DFT results

P63mc ZnS(0001)A [4H polytype] on P-3m1 SrMg2As2(0001) | r2SCAN+rVV10 | interface dipole 1.34 eV